## neutral Ga atom interacting with a neutral Zr atom in vacuum, lowest-energy state found, with respect to the isolated atoms
scalar-relativistic ωB97M-V results
remark: not checked against measurements
energy relative to the separated atoms at R = 2.2 Å: -0.299 eV
energy relative to the separated atoms at R = 2.4 Å: -1.034 eV

## neutral Si atom interacting with a neutral Hg atom in vacuum, lowest-energy state found, with respect to the isolated atoms
scalar-relativistic LDA results
remark: not checked against measurements
energy relative to the separated atoms at R = 2 Å: -0.024 eV
energy relative to the separated atoms at R = 2.2 Å: -0.939 eV
energy relative to the separated atoms at R = 2.4 Å: -1.153 eV

## an isolated pair of neutral Cu and Cd atoms, lowest electronic state found, relative to the separate atoms
scalar-relativistic r2SCAN results
remark: not checked against measurements
energy relative to the separated atoms at R = 0.7 Å: 631.1 eV
energy relative to the separated atoms at R = 0.8 Å: 383.7 eV
energy relative to the separated atoms at R = 0.9 Å: 241.4 eV
energy relative to the separated atoms at R = 1 Å: 154.2 eV
energy relative to the separated atoms at R = 1.1 Å: 98.97 eV
energy relative to the separated atoms at R = 1.2 Å: 63.03 eV

## neutral Se atom interacting with a neutral Bi atom in vacuum, lowest-energy state found, with respect to the isolated atoms
scalar-relativistic MP2 results
remark: not checked against measurements; lacks spin-orbit coupling, which matters here
energy relative to the separated atoms at R = 1.8 Å: 5.522 eV
energy relative to the separated atoms at R = 2 Å: -0.068 eV
energy relative to the separated atoms at R = 2.2 Å: -2.035 eV

## neutral Si atom interacting with a neutral Cl atom in vacuum, lowest-energy state found, with respect to the isolated atoms
scalar-relativistic CCSD(T) results
remark: not checked against measurements
energy relative to the separated atoms at R = 0.125 Å: 11902.9 eV
energy relative to the separated atoms at R = 0.15 Å: 8699.1 eV
energy relative to the separated atoms at R = 0.2 Å: 5035.1 eV
energy relative to the separated atoms at R = 0.25 Å: 3164.7 eV
energy relative to the separated atoms at R = 0.3 Å: 2140.7 eV
energy relative to the separated atoms at R = 0.35 Å: 1546.1 eV

## neutral H atom interacting with a neutral Mo atom in vacuum, lowest-energy state found, with respect to the isolated atoms
scalar-relativistic PBE0 results
remark: not checked against measurements
energy relative to the separated atoms at R = 0.05 Å: 8004.4 eV
energy relative to the separated atoms at R = 0.07 Å: 5010.8 eV
energy relative to the separated atoms at R = 0.1 Å: 2933.9 eV
energy relative to the separated atoms at R = 0.125 Å: 2036.2 eV
energy relative to the separated atoms at R = 0.15 Å: 1478.0 eV
energy relative to the separated atoms at R = 0.2 Å: 861.2 eV

## neutral C atom interacting with a neutral Ir atom in vacuum, lowest-energy state found, with respect to the isolated atoms
scalar-relativistic Hartree-Fock results
remark: not checked against measurements; lacks spin-orbit coupling, which matters here
energy relative to the separated atoms at R = 1.4 Å: 0.045 eV

## neutral Pd atom interacting with a neutral Au atom in vacuum, lowest-energy state found, with respect to the isolated atoms
scalar-relativistic r2SCAN results
remark: not checked against measurements
energy relative to the separated atoms at R = 1.5 Å: 29.58 eV
energy relative to the separated atoms at R = 1.6 Å: 18.07 eV
energy relative to the separated atoms at R = 1.8 Å: 5.556 eV
energy relative to the separated atoms at R = 2 Å: 0.350 eV
energy relative to the separated atoms at R = 2.2 Å: -1.585 eV
energy relative to the separated atoms at R = 2.4 Å: -2.096 eV